K2AgSbS4 in Pnn2, K-site vacancy, Wyckoff position 2b at (0, 0.5, 0.34); r2SCAN+rVV10 with HSE06 band edges (remark: further charges may be stable); zero-phonon transition energy for electron capture by the q = 0 defect 1.95 eV; structural relaxation energy after a defect of charge 0 captures an electron 0.43 eV; avg. phonon energy (e⁻ capture at q = 0) 28 meV; lower-bound estimate of the Huang–Rhys parameter S for electron trapping in charge state 0 15.5; classical electron capture barrier ΔE_b (initial charge 0) 1.34 eV; emission maximum assuming radiative electron capture by a center of charge 0 1.52 eV
TbPtAl in Pnma, (001) surface plane, top layer Tb, then Pt; r2SCAN; work function φ 3.2 eV
NaAu(CN3S2)2·3H2O in P-1, (010) surface plane, top layer N, then N and NH; r2SCAN+rVV10; surface energy per unit area 0.2 J/m²
ZnSnP14 in Pnma, H interstitial; r2SCAN with HSE06 band edges; (+1/−1) level relative to the valence band maximum 1.40 eV; (+1/−1) level's depth below the conduction band minimum 0.49 eV